First-principles data

TASK on r2SCAN geometries run on Si (Fd-3m) doped with 1.85 at.% substitutional In (9.2×10²⁰ cm⁻³), neutral dopants in a periodic supercell, undoped r2SCAN lattice parameters, without SOC (remark: not checked against measurements) finished: doping-induced valence band edge shift (aligned at the host cores) = 0.315 eV, spectral weight PKm(k) of the valence band edge state = 74 %, VBM weight on In = 12 %, CBM energy of the doped crystal relative to the pristine CBM, after alignment at the host cores = 0.061 eV, CBM spectral weight = 97 %, atom-projected weight of In at the conduction band edge EC = 1.7 %
r2SCAN run on InP (F-43m) with O on 3.7% of the P sites (7.3×10²⁰ cm⁻³), periodic array of neutral dopants, at the undoped r2SCAN+rVV10 lattice, no spin-orbit coupling (remark: not checked against measurements; its carriers are neither clearly free nor bound) finished: doping-induced valence band edge shift (aligned at the host cores) = -0.057 eV, spectral weight PKm(k) of the valence band edge state = 93 %, VBM weight on O = 0.8 %
r2SCAN run on 4H-SiC (P63mc) at a substitutional Sn doping level of 3.8×10²⁰/cm³ (0.781% of Si lattice sites), neutral dopant in a periodic supercell, hexagonal site with 4 C neighbors, undoped r2SCAN lattice parameters, 3m site symmetry, without SOC (remark: not checked against measurements; another form is close in energy, and other methods may prefer it) finished: doping-induced valence band edge shift (aligned at the host cores) = 0.003 eV, spectral weight PKm(k) of the valence band edge state = 99 %, VBM weight on Sn = 0.9 %, CBM energy of the doped crystal relative to the pristine CBM, after alignment at the host cores = 0.003 eV, CBM spectral weight = 99 %, atom-projected weight of Sn at the conduction band edge EC = 0.8 %
LAK on r2SCAN geometries run on Si (Fd-3m) with C on 0.781% of the Si sites (3.9×10²⁰ cm⁻³), periodic array of neutral dopants, at the undoped r2SCAN lattice, no spin-orbit coupling (remark: not checked against measurements) finished: doping-induced valence band edge shift (aligned at the host cores) = 0.002 eV, spectral weight PKm(k) of the valence band edge state = 98 %, VBM weight on C = 0.6 %, CBM energy of the doped crystal relative to the pristine CBM, after alignment at the host cores = -0.005 eV, CBM spectral weight = 95 %, atom-projected weight of C at the conduction band edge EC = 1.4 %
LAK on r2SCAN geometries run on SiGe (F-43m) with P on 3.7% of the Ge sites (8.7×10²⁰ cm⁻³), ordered alloy, periodic array of neutral dopants, at the undoped r2SCAN lattice, no spin-orbit coupling (remark: not checked against measurements) finished: doping-induced valence band edge shift (aligned at the host cores) = -0.066 eV, spectral weight PKm(k) of the valence band edge state = 98 %, VBM weight on P = 1.0 %, CBM energy of the doped crystal relative to the pristine CBM, after alignment at the host cores = -0.084 eV, CBM spectral weight = 96 %, atom-projected weight of P at the conduction band edge EC = 4.6 %
r2SCAN run on 3C-SiC:Te (F-43m, 1.56% of C sites, [Te] = 7.6×10²⁰ cm⁻³), neutral dopants in a periodic supercell, undoped r2SCAN lattice parameters, without SOC (remark: not checked against measurements) finished: doping-induced valence band edge shift (aligned at the host cores) = 0.017 eV, spectral weight PKm(k) of the valence band edge state = 93 %, VBM weight on Te = 6.4 %, CBM energy of the doped crystal relative to the pristine CBM, after alignment at the host cores = -0.134 eV, CBM spectral weight = 97 %, atom-projected weight of Te at the conduction band edge EC = 2.5 %
r2SCAN run on boron-doped Si3Ge (P-4m2) containing 7.5×10²⁰ cm⁻³ of substitutional B_Ge (6.25% of that sublattice), chemically ordered alloy, periodic neutral impurities, r2SCAN lattice of the undoped host, spin-orbit coupling neglected (remark: not checked against measurements) finished: doping-induced valence band edge shift (aligned at the host cores) = 0.062 eV, spectral weight PKm(k) of the valence band edge state = 99 %, VBM weight on B = 2.0 %, CBM energy of the doped crystal relative to the pristine CBM, after alignment at the host cores = 0.074 eV, CBM spectral weight = 95 %, atom-projected weight of B at the conduction band edge EC = 0.6 %
LAK on r2SCAN geometries run on Sn-substituted GaN (P63mc, Ga-site dopant fraction 6.25%, dopant concentration 2.7×10²¹ cm⁻³), neutral dopants in a periodic supercell, undoped r2SCAN lattice parameters, without SOC (remark: not checked against measurements) finished: doping-induced valence band edge shift (aligned at the host cores) = -0.076 eV, spectral weight PKm(k) of the valence band edge state = 96 %, VBM weight on Sn = 0.7 %, CBM energy of the doped crystal relative to the pristine CBM, after alignment at the host cores = -0.343 eV, CBM spectral weight = 95 %, atom-projected weight of Sn at the conduction band edge EC = 7.8 %
TASK on r2SCAN+rVV10 geometries run on 2H-WSe2 (P63/mmc) with As on 1.56% of the Se sites (5.0×10²⁰ cm⁻³), bulk layered crystal, periodic array of neutral dopants, at the undoped r2SCAN+rVV10 lattice, no spin-orbit coupling (remark: not checked against measurements) finished: doping-induced valence band edge shift (aligned at the host cores) = 0.066 eV, spectral weight PKm(k) of the valence band edge state = 96 %, VBM weight on As = 1.9 %, CBM energy of the doped crystal relative to the pristine CBM, after alignment at the host cores = 0.020 eV, CBM spectral weight = 98 %, atom-projected weight of As at the conduction band edge EC = 0.2 %
LAK on r2SCAN+rVV10 geometries run on 2H-stacked MoSe2 (P63/mmc) in which tantalum substitutes for 3.12% of the molybdenum atoms (impurity density 5.0×10²⁰ cm⁻³), periodically doped bulk layered solid, neutral dopants, cell held at the pristine r2SCAN+rVV10 size and shape, no spin-orbit interaction (remark: not checked against measurements) finished: doping-induced valence band edge shift (aligned at the host cores) = 0.058 eV, spectral weight PKm(k) of the valence band edge state = 96 %, VBM weight on Ta = 2.4 %, CBM energy of the doped crystal relative to the pristine CBM, after alignment at the host cores = 0.027 eV, CBM spectral weight = 98 %, atom-projected weight of Ta at the conduction band edge EC = 0.4 %
LAK on r2SCAN geometries run on Ge (Fd-3m) with C on 0.463% of the Ge sites (2.0×10²⁰ cm⁻³), periodic array of neutral dopants, at the undoped r2SCAN lattice, no spin-orbit coupling, conduction band edge taken at L (remark: not checked against measurements) finished: doping-induced valence band edge shift (aligned at the host cores) = -0.006 eV, spectral weight PKm(k) of the valence band edge state = 99 %, VBM weight on C = 0.4 %, CBM energy of the doped crystal relative to the pristine CBM, after alignment at the host cores = -0.036 eV, CBM spectral weight = 96 %, atom-projected weight of C at the conduction band edge EC = 0.9 %
LAK on r2SCAN geometries run on InP (F-43m) with Be on 3.12% of the In sites (6.1×10²⁰ cm⁻³), periodic array of neutral dopants, at the undoped r2SCAN+rVV10 lattice, no spin-orbit coupling (remark: not checked against measurements) finished: doping-induced valence band edge shift (aligned at the host cores) = 0.044 eV, spectral weight PKm(k) of the valence band edge state = 98 %, VBM weight on Be = 0.4 %, CBM energy of the doped crystal relative to the pristine CBM, after alignment at the host cores = 0.038 eV, CBM spectral weight = 99 %, atom-projected weight of Be at the conduction band edge EC = 0.7 %
LAK on r2SCAN geometries run on GaN:Ge (P6_3mc, N_Ge = 6.1×10²⁰ cm⁻³, substitutional on 1.39% of the Ga sublattice), neutral dopants in a periodic supercell, undoped r2SCAN lattice parameters, without SOC (remark: not checked against measurements) finished: doping-induced valence band edge shift (aligned at the host cores) = -0.030 eV, spectral weight PKm(k) of the valence band edge state = 99 %, VBM weight on Ge = 0.1 %, CBM energy of the doped crystal relative to the pristine CBM, after alignment at the host cores = -0.064 eV, CBM spectral weight = 99 %, atom-projected weight of Ge at the conduction band edge EC = 1.3 %
LAK on r2SCAN geometries run on InAs (F-43m) with Tl replacing 3.12% of the In atoms (5.6×10²⁰ cm⁻³), periodically repeated neutral impurity, at the pure host's r2SCAN+rVV10 lattice constants, SOC not included (remark: not checked against measurements) finished: doping-induced valence band edge shift (aligned at the host cores) = 0.017 eV, spectral weight PKm(k) of the valence band edge state = 100 %, VBM weight on Tl = 1.1 %, CBM energy of the doped crystal relative to the pristine CBM, after alignment at the host cores = -0.050 eV, CBM spectral weight = 98 %, atom-projected weight of Tl at the conduction band edge EC = 3.1 %
LAK on r2SCAN geometries run on carbon-doped Si3Ge (P-4m2) containing 7.5×10²⁰ cm⁻³ of substitutional C_Si (2.08% of that sublattice), ordered alloy, periodic array of neutral dopants, site beside 4 Si, at the undoped r2SCAN lattice, site symmetry -42m, no spin-orbit coupling (remark: not checked against measurements; another form is close in energy, and other methods may prefer it) finished: doping-induced valence band edge shift (aligned at the host cores) = -0.002 eV, spectral weight PKm(k) of the valence band edge state = 96 %, VBM weight on C = 1.5 %, CBM energy of the doped crystal relative to the pristine CBM, after alignment at the host cores = -0.016 eV, CBM spectral weight = 97 %, atom-projected weight of C at the conduction band edge EC = 0.0 %
r2SCAN run on InGaZnO4 (R3m) with Be on 11.1% of the Zn sites (1.4×10²¹ cm⁻³), crystal with Ga and Zn in separate layers, periodic array of neutral dopants, at the undoped r2SCAN lattice, no spin-orbit coupling (remark: not checked against measurements) finished: doping-induced valence band edge shift (aligned at the host cores) = -0.071 eV, spectral weight PKm(k) of the valence band edge state = 82 %, VBM weight on Be = 0.1 %, CBM energy of the doped crystal relative to the pristine CBM, after alignment at the host cores = 0.013 eV, CBM spectral weight = 100 %, atom-projected weight of Be at the conduction band edge EC = 0.6 %